Computed values

wolframite-type scandium orthotantalate (No. 13) was studied in r²SCAN (remark: without LO-TO splitting), where its highest phonon wavenumber at q = 0 (without LO–TO splitting) equals 831 cm^-1. Within r2SCAN+rVV10, rubidium orthoarsenate (Rb$_{3}$AsO$_{4}$) (No. 62) (remark: without LO-TO splitting) is found to have a highest phonon wavenumber at q = 0 (without LO–TO splitting) of 825 cm^-1. BiCsS$_{2}$ (No. 166) was studied in r2SCAN+rVV10 (remark: without LO-TO splitting), where its highest phonon wavenumber at q = 0 (without LO–TO splitting) equals 257 cm^-1. Within r²SCAN, PbB2O2F4 (P1) (remark: without LO-TO splitting) is found to have a highest phonon wavenumber at q = 0 (without LO–TO splitting) of 1183 cm^-1. Within r2SCAN+D4, monoclinic HfAsNBr$_2$ (P2$_1$/m, No. 11) (remark: without LO-TO splitting) is found to have a highest phonon wavenumber at q = 0 (without LO–TO splitting) of 672 cm^-1. NaMgF3 (Cmcm) was studied in r²SCAN (remark: without LO-TO splitting), where its highest phonon wavenumber at q = 0 (without LO–TO splitting) equals 503 cm^-1. Within r²SCAN, PtGeSe (Pca21) (remark: without LO-TO splitting) is found to have a highest phonon wavenumber at q = 0 (without LO–TO splitting) of 260 cm^-1. NPThZn (No. 129) was studied in r²SCAN (remark: without LO-TO splitting), where its highest phonon wavenumber at q = 0 (without LO–TO splitting) equals 565 cm^-1. aluminum orthovanadate (AlVO$_{4}$) (No. 12) was studied in r2SCAN+rVV10 (remark: without LO-TO splitting), where its highest phonon wavenumber at q = 0 (without LO–TO splitting) equals 985 cm^-1. B$_{5}$CK (No. 99) was studied in r²SCAN (remark: without LO-TO splitting), where its highest phonon wavenumber at q = 0 (without LO–TO splitting) equals 1263 cm^-1. Within r²SCAN, Ag$_{2}$LuO$_{4}$Sc (No. 10) (remark: without LO-TO splitting) is found to have a highest phonon wavenumber at q = 0 (without LO–TO splitting) of 630 cm^-1. β-sodium metaaluminate was studied in r²SCAN (remark: without LO-TO splitting), where its highest phonon wavenumber at q = 0 (without LO–TO splitting) equals 876 cm^-1. Within r2SCAN+rVV10, LiS$_{8}$Sb$_{5}$ (No. 2) (remark: without LO-TO splitting) is found to have a highest phonon wavenumber at q = 0 (without LO–TO splitting) of 401 cm^-1. IN$_{3}$Rb$_{2}$ (No. 127) was studied in r2SCAN+rVV10 (remark: without LO-TO splitting), where its highest phonon wavenumber at q = 0 (without LO–TO splitting) equals 2107 cm^-1. Ca$_{2}$O$_{6}$SbSc (No. 146) was studied in r²SCAN (remark: without LO-TO splitting), where its highest phonon wavenumber at q = 0 (without LO–TO splitting) equals 766 cm^-1. Within r2SCAN+rVV10, Ag$_{2}$PbSnTe$_{3}$ (No. 62) (remark: without LO-TO splitting) is found to have a highest phonon wavenumber at q = 0 (without LO–TO splitting) of 175 cm^-1. O$_{5}$SiSrTi (No. 15) was studied in r²SCAN (remark: without LO-TO splitting), where its highest phonon wavenumber at q = 0 (without LO–TO splitting) equals 986 cm^-1. Within r2SCAN+rVV10, Ra$_{2}$Se$_{4}$Zr (No. 62) (remark: without LO-TO splitting) is found to have a highest phonon wavenumber at q = 0 (without LO–TO splitting) of 313 cm^-1. NiP$_{4}$Si$_{5}$ (No. 82) was studied in r2SCAN+rVV10 (remark: without LO-TO splitting), where its highest phonon wavenumber at q = 0 (without LO–TO splitting) equals 515 cm^-1. LuNaO$_{2}$ (No. 166) was studied in HSE06 (remark: without LO-TO splitting), where its highest phonon wavenumber at q = 0 (without LO–TO splitting) equals 509 cm^-1. Within r2SCAN+rVV10, thallium tetrachloroaurate (TlAuCl$_{4}$) (No. 88) (remark: without LO-TO splitting) is found to have a highest phonon wavenumber at q = 0 (without LO–TO splitting) of 346 cm^-1. Within r2SCAN+rVV10, K$_{2}$PdSSe (No. 12) (remark: without LO-TO splitting) is found to have a highest phonon wavenumber at q = 0 (without LO–TO splitting) of 302 cm^-1. Within r2SCAN+rVV10, KO$_{8}$S$_{2}$Sc (No. 147) (remark: without LO-TO splitting) is found to have a highest phonon wavenumber at q = 0 (without LO–TO splitting) of 1301 cm^-1. Within HSE06, LaBiAl2O6 (R3) (remark: without LO-TO splitting) is found to have a highest phonon wavenumber at q = 0 (without LO–TO splitting) of 761 cm^-1.